At the PBE level, Si substituting for As (site 6 of 7) in Ga4Al3As7 in P1 (1 in 14) (remark: doubtful: it includes the strain energy of another functional's geometry) shows a substitution energy of 1.83 eV.

According to PBE, an oxygen-on-nitrogen substitution (site 2 of 3) in ordered Sc0.75In0.25N in #123 (under -2.4% of biaxial strain in the (001) plane, 1 in 16) has a computed widest gap near the Fermi level of 0.512 eV and a computed gap between filled and empty levels of 0.000 eV.

At the PBEsol level, the (110) sphalerite-type cadmium selenide surface (4.3 Å film) shows an electron affinity of 3.84 eV. Experiment gives CdSe (hexagonal, P63mc) an electron affinity of 4.95 eV.

According to r²SCAN, an indium-on-zinc substitution in Al3GaZn2O8 in #166 (1 in 4) (remark: doubtful) has a net spin moment of the cell of 0.125 μB and a largest spin moment on one atom of 0.038 μB.

At the LDA level, TiBrCl in #129 shows a net moment of 0.67 μB per atom.

At the PET-OMAD-S (machine-learned potential) level, a neutral Ta vacancy in TiTaAl6 in Cmmm (32-atom cell, from the pure elements) shows a defect formation energy of 2.05 eV.

At the PBE0@PBE level, the (110) chalcopyrite magnesium silicon nitride surface (9.8 Å film) shows an electron affinity of 1.97 eV.

According to r2SCAN+D3(BJ)-ATM, a neutral missing germanium atom in Ga2MgGeN4 in #82 (40-atom cell) has a net spin moment of the cell of 4 μB and a largest spin moment on one atom of 0.622 μB.